Calculated properties

r2SCAN predicts that GaPd$_2$Sm (space group Pnma) (remark: 4f moments left out) has a total magnetic moment per atom of 0.00 μ_B/atom. r2SCAN predicts that sodium ozonide (space group Imm2) has a total magnetic moment per atom of 0.00 μ_B/atom. HSE06 predicts that Sn$_7$Ti$_3$O$_{20}$ (space group Cmmm) has a total magnetic moment per atom of 0.00 μ_B/atom. PBEsol predicts that A15 V3Ge (space group Pm-3n) has a total magnetic moment per atom of 0.00 μ_B/atom. HSE06 gives SrAs$_2$O$_6$ (space group P6$_3$/mcm) a total magnetic moment per atom of 0.00 μ_B/atom. r²SCAN0 gives Ta$_2$AlO$_6$ (space group Cmmm) a total magnetic moment per atom of 0.00 μ_B/atom. r²SCAN+U predicts that hausmannite (manganomanganic oxide) has a total magnetic moment per atom of 0.00 μ_B/atom. As measured, it has a saturation moment per atom of 0.264 μB (body-centred tetragonal). r²SCAN+rVV10 predicts that AuRbS$_3$ (space group C2/c) has a total magnetic moment per atom of 0.00 μ_B/atom. r2SCAN gives Al$_2$MgSiN$_4$ (space group Pmn2$_1$) a total magnetic moment per atom of 0.00 μ_B/atom. r2SCAN predicts that K6CoSe4 (space group P63mc) has a total magnetic moment per atom of 0.00 μ_B/atom. r²SCAN+rVV10 gives Sn$_4$SbTe$_5$ (space group I4/mmm) a total magnetic moment per atom of 0.00 μ_B/atom. HSEsol gives Cd$_2$HgMgSe$_4$ (space group I-42m) a total magnetic moment per atom of 0.00 μ_B/atom. r2SCAN predicts that barium digermanide (space group Pnma) has a total magnetic moment per atom of 0.00 μ_B/atom. r2SCAN predicts that In$_3$AgZr$_4$ (space group I4/mmm) has a total magnetic moment per atom of 0.00 μ_B/atom. PBEsol predicts that CuRh$_2$Pr$_2$ (space group Cmce) (remark: 4f moments left out) has a total magnetic moment per atom of 0.00 μ_B/atom. r²SCAN+rVV10 predicts that Zn$_4$Se$_3$S (space group Pmn2$_1$) has a total magnetic moment per atom of 0.00 μ_B/atom. r²SCANh gives delafossite-type NbCuN$_2$ a total magnetic moment per atom of 0.00 μ_B/atom. r²SCAN+U gives SnVO$_5$P (space group P-1) a total magnetic moment per atom of 0.00 μ_B/atom. r²SCAN+rVV10 predicts that ZnLiCsS$_2$ (space group I-4m2) has a total magnetic moment per atom of 0.00 μ_B/atom. HSE06 gives MgSb2O6 (space group P-31m) a total magnetic moment per atom of 0.00 μ_B/atom. r²SCAN+U predicts that Ruddlesden-Popper Fe$_2$Sr$_3$O$_6$ (space group I4/mmm) has a total magnetic moment per atom of 0.00 μ_B/atom. HSE06 gives ZnBeSi$_2$As$_4$ (space group I-42m) a total magnetic moment per atom of 0.00 μ_B/atom. r2SCAN gives antiperovskite Sr$_3$GeO (space group Pnma) a total magnetic moment per atom of 0.00 μ_B/atom. r2SCAN predicts that Ca2YO3 (space group Immm) has a total magnetic moment per atom of 0.00 μ_B/atom.